{"formula": "4H-SiC", "sg": "P6₃mc", "case": "interstitial N atom, energetically preferred configuration in each charge state", "xc": "r2SCAN meta-GGA", "remark": "not checked against measurements", "algebraically smallest eigenvalue of Pij, the elastic dipole tensor, in the -1 charge state with EF at the valence-band edge (positive if the crystal expands) [eV]": 5.8, "elastic dipole P_mid (intermediate eigenvalue, positive for outward expansion of the crystal), charge -1, EF = VBM [eV]": 6.0, "P1 in the -1 charge state for EF = Ev (elastic dipole principal values ordered P1 ≥ P2 ≥ P3, positive for dilatation of the crystal) [eV]": 34.2}